tetragonal Sc3Pb in I4/mmm, #139 by r2SCAN meta-GGA => net magnetic moment μ 0.00 μ_B/atom
tetragonal Ga2GeTe in I-42d, #122 by HSE06 hybrid DFT => computed E_gap 1.12 eV
cubic Zr6Co23 in Fm-3m, #225 by r2SCAN meta-GGA => average energy of a set of vacancies 2.01 eV
monoclinic Li2Mg6Al(1 3 -1) surface in C2/m, #12 by r2SCAN meta-GGA => WF 3.71 eV
orthorhombic Ca3MgTe4 in Cmmm, #65 by r2SCAN+rVV10 => static dielectric constant for point-charge screening 14.5
trigonal Mn2Ru3Al4(11-20) surface in P-3m1, #164 by r2SCAN meta-GGA (remark: perhaps lowered by a distortion) => surface energy γ 1.94 J m-2
monoclinic Ca2TiWO6 in P21/c, #14 by r2SCAN meta-GGA => largest local moment 0.51 Bohr magnetons, magnetic polarization J 0.00 T, absolute spin polarisation at the Fermi level 0.00 %, energy advantage of parallel spin alignment over the best alternative arrangement -41 meV per magnetic atom
tetragonal ordered Hf0.5Zr0.5O2 in P-4m2, #115 by HSE06 hybrid DFT => computed smallest direct band-gap energy E_g,dir 6.04 eV
cubic Sr6NbO8(1 1 1) surface in Fm-3m, #225 by r2SCAN meta-GGA => surface energy γ 0.56 J m-2
Gd2Os in Pnma, (010) surface by r2SCAN+rVV10 => WF 3.01 eV
Hg2ZnTe3 in Cc by HSE06 hybrid DFT => computed E_gap 0.59 eV
rhombohedral Na3GdI3Br3 in R3, #146 by an estimate of Ce³⁺'s light (r2SCAN+U ΔSCF and a learned potential's force constants) => estimated ΔE_Stokes(Ce³⁺) 0.14 eV, estimated FWHM of each of the two Ce³⁺ emission bands at 300 K 142 meV